DFT results

compound & space group & case & method & remark & result \\
\hline
W-Tc-Ir compound WTcIr2 & Cmcm & - & r²SCAN & - & root-mean-square Fermi velocity 5.56 10⁵ m/s; plasma frequency along a 4.51 eV; plasma frequency along b 4.93 eV; plasma frequency along c 6.19 eV \\
NaAcMg4Zn12N12 & P1 & - & r2SCANh & - & theoretical band gap 0.87 eV \\
ScNbC2 & R-3m & - & r²SCAN & - & bulk modulus 235 GPa \\
(10-14) Sc2CO surface & R-3m & - & RPBE & - & adsorption energy of N by RPBE -0.20 eV \\
lutetium copper titanium oxide Lu15CuTi16O56 & C2/m & - & r²SCAN & - & density 7.22 g/cm³; energy above competing phases 38 meV/atom; cohesive energy 6.93 eV/atom \\
Eu-Co compound EuCo5 & P6/mmm & - & r²SCAN & - & bulk modulus 126 GPa \\
Sr3SbBr3 & Pmma & - & r²SCAN & - & density 3.85 g/cm³; energy above competing phases 24 meV/atom; cohesive energy 3.71 eV/atom \\
LaZr35 & P-6m2 & - & PBEsol & - & formation energy 0.02 eV per atom \\
Nb2RePtB5 & P-3m1 & (01-17) surface & r²SCAN & - & work function 4.59 eV \\
AlGeS3 & R-3 & - & optB86b-vdW & - & net magnetic moment 0.00 μB per atom \\
ruthenium silicide Ru3Si & P4/mmm & (102) surface, slab: large & RPBE & - & adsorption energy of F by RPBE -0.52 eV \\
Ag15Mg8InGe8Se32 & P2 & - & HSEsol & - & volume 25.3 Å³ per atom \\
Na2Mg5Al18O32F2 & R3m & - & r²SCAN & - & formation energy -3.22 eV per atom \\
MnAlTi5TaO16 & P2 & - & r2SCAN+U & the magnetic order is undecided & largest atomic moment 2.60 μB; magnetisation 0.14 T; lead of parallel spins over the best other order -1 meV per magnetic atom \\
corundum-type Ti2O3 & R-3c & (01-12) surface & r²SCAN & - & surface energy 1.26 J/m² \\
RuOF2 & Cmmm & - & r²SCAN & - & density 4.12 g/cm³; energy above competing phases 29 meV/atom; cohesive energy 4.35 eV/atom \\